Calculated properties

crystal & symmetry & case & functional & result \\
\hline
CrSnO4 & Cmmm & - & PBEsol+DMFT & largest persistent d-electron local moment in the paramagnet 2.006 μB; largest unscreened (instantaneous) d-shell local moment 2.348 μB \\
trigonal VWCN & #156 & - & PBEsol+DMFT & largest persistent d-electron local moment in the paramagnet 0.098 μB; largest unscreened (instantaneous) d-shell local moment 1.729 μB; quasiparticle mass renormalization 1.180 \\
omega-Fe & P6/mmm & - & PBEsol+DMFT & largest persistent d-electron local moment in the paramagnet 1.901 μB; largest unscreened (instantaneous) d-shell local moment 2.459 μB; quasiparticle mass renormalization 4.675 \\
orthorhombic Sc$_2$NiZn & #65 & - & PBEsol+DMFT & largest persistent d-electron local moment in the paramagnet 0.065 μB; largest unscreened (instantaneous) d-shell local moment 1.025 μB; quasiparticle mass renormalization 1.085 \\
trigonal NiCuSb$_2$ & #164 & - & PBEsol+DMFT & largest persistent d-electron local moment in the paramagnet 0.028 μB; largest unscreened (instantaneous) d-shell local moment 0.957 μB; quasiparticle mass renormalization 1.087 \\
RuAl & Pmmn & - & PBEsol+DMFT & largest persistent d-electron local moment in the paramagnet 0.221 μB; largest unscreened (instantaneous) d-shell local moment 1.504 μB; quasiparticle mass renormalization 1.274 \\
tetragonal PtNiSi$_2$ & #99 & - & PBEsol+DMFT & largest persistent d-electron local moment in the paramagnet 0.031 μB; largest unscreened (instantaneous) d-shell local moment 0.972 μB; quasiparticle mass renormalization 1.069 \\
tetragonal Rh$_2$CuAl & #123 & - & PBEsol+DMFT & largest persistent d-electron local moment in the paramagnet 0.134 μB; largest unscreened (instantaneous) d-shell local moment 1.154 μB; quasiparticle mass renormalization 1.169 \\
tetragonal K$_2$MnCl$_4$Br$_2$ & #139 & +2.4% biaxial strain in the (001) plane & PBEsol+DMFT & largest persistent d-electron local moment in the paramagnet 3.299 μB; largest unscreened (instantaneous) d-shell local moment 3.506 μB \\
Nb2Al3 & P4/m & on the lattice of Zr2Al3 & PBEsol+DMFT & largest persistent d-electron local moment in the paramagnet 0.146 μB; largest unscreened (instantaneous) d-shell local moment 1.742 μB; quasiparticle mass renormalization 1.120 \\
tetragonal FeO$_2$ & #102 & -0.8% uniaxial strain along [100] & PBEsol+DMFT & largest persistent d-electron local moment in the paramagnet 1.953 μB; largest unscreened (instantaneous) d-shell local moment 2.385 μB; quasiparticle mass renormalization 4.713 \\
hexagonal InMnO$_3$ & #194 & at 3 GPa & PBEsol+DMFT & largest persistent d-electron local moment in the paramagnet 3.859 μB; largest unscreened (instantaneous) d-shell local moment 3.946 μB \\
cubic TiFeIrIn & #216 & - & PBEsol+DMFT & largest persistent d-electron local moment in the paramagnet 0.376 μB; largest unscreened (instantaneous) d-shell local moment 1.794 μB; quasiparticle mass renormalization 1.633 \\
rhombohedral Ti$_3$W$_3$Au$_2$ & #155 & - & PBEsol+DMFT & largest persistent d-electron local moment in the paramagnet 0.137 μB; largest unscreened (instantaneous) d-shell local moment 1.602 μB \\
cubic CoFe$_7$ & #225 & - & PBEsol+DMFT & largest persistent d-electron local moment in the paramagnet 0.704 μB; largest unscreened (instantaneous) d-shell local moment 1.949 μB; quasiparticle mass renormalization 1.941 \\
trigonal MoGeC$_2$ & #156 & - & PBEsol+DMFT & largest persistent d-electron local moment in the paramagnet 0.166 μB; largest unscreened (instantaneous) d-shell local moment 1.750 μB; quasiparticle mass renormalization 1.124 \\
rhombohedral CoZrF$_6$ & #148 & at 3 GPa & PBEsol+DMFT & largest persistent d-electron local moment in the paramagnet 2.919 μB; largest unscreened (instantaneous) d-shell local moment 2.933 μB \\
Mn2CoRu3Sn2 & Fmmm & - & PBEsol+DMFT & largest persistent d-electron local moment in the paramagnet 3.614 μB; largest unscreened (instantaneous) d-shell local moment 3.772 μB \\
trigonal V$_3$MoS$_5$Se$_3$ & #156 & - & PBEsol+DMFT & largest persistent d-electron local moment in the paramagnet 0.518 μB; largest unscreened (instantaneous) d-shell local moment 1.837 μB; quasiparticle mass renormalization 1.506 \\
monoclinic NaCrTiS$_4$ & #8 & at 2.5 GPa & PBEsol+DMFT & largest persistent d-electron local moment in the paramagnet 3.017 μB; largest unscreened (instantaneous) d-shell local moment 3.256 μB \\
monoclinic CoNi$_3$ & #12 & - & PBEsol+DMFT & largest persistent d-electron local moment in the paramagnet 0.950 μB; largest unscreened (instantaneous) d-shell local moment 1.660 μB; quasiparticle mass renormalization 2.265 \\
tetragonal BaRuAs & #129 & -2% biaxial strain in the (001) plane & PBEsol+DMFT & largest persistent d-electron local moment in the paramagnet 0.088 μB; largest unscreened (instantaneous) d-shell local moment 1.452 μB; quasiparticle mass renormalization 1.076 \\
Rb2NaRhI6 & P-3m1 & - & PBEsol+DMFT & largest persistent d-electron local moment in the paramagnet 0.022 μB; largest unscreened (instantaneous) d-shell local moment 1.122 μB \\
hexagonal HfPd$_2$Al & #194 & - & PBEsol+DMFT & largest persistent d-electron local moment in the paramagnet 0.000 μB; largest unscreened (instantaneous) d-shell local moment 0.782 μB; quasiparticle mass renormalization 1.006 \\
orthorhombic ZrV$_5$ & #65 & - & PBEsol+DMFT & largest persistent d-electron local moment in the paramagnet 0.725 μB; largest unscreened (instantaneous) d-shell local moment 2.030 μB; quasiparticle mass renormalization 1.424 \\
Ti2NbSi2 & P4/mbm & - & PBEsol+DMFT & largest persistent d-electron local moment in the paramagnet 0.096 μB; largest unscreened (instantaneous) d-shell local moment 1.752 μB; quasiparticle mass renormalization 1.123 \\
MgRhNi2C & P4/mmm & - & PBEsol+DMFT & largest persistent d-electron local moment in the paramagnet 0.087 μB; largest unscreened (instantaneous) d-shell local moment 1.173 μB; quasiparticle mass renormalization 1.256 \\
La2MnFeO6 & R-3 & - & PBEsol+DMFT & largest persistent d-electron local moment in the paramagnet 3.700 μB; largest unscreened (instantaneous) d-shell local moment 3.742 μB \\
orthorhombic CoPt$_2$ & #71 & - & PBEsol+DMFT & largest persistent d-electron local moment in the paramagnet 1.418 μB; largest unscreened (instantaneous) d-shell local moment 1.856 μB; quasiparticle mass renormalization 2.526 \\
B20 NiSi & - & -3% biaxial strain in the (001) plane & PBEsol+DMFT & largest persistent d-electron local moment in the paramagnet 0.031 μB; largest unscreened (instantaneous) d-shell local moment 0.961 μB; quasiparticle mass renormalization 1.108 \\
orthorhombic W$_2$VSi$_6$ & #21 & - & PBEsol+DMFT & largest persistent d-electron local moment in the paramagnet 0.201 μB; largest unscreened (instantaneous) d-shell local moment 1.816 μB; quasiparticle mass renormalization 1.123 \\
tetragonal Fe$_2$CoPd$_2$Ni & #99 & - & PBEsol+DMFT & largest persistent d-electron local moment in the paramagnet 2.750 μB; largest unscreened (instantaneous) d-shell local moment 2.907 μB \\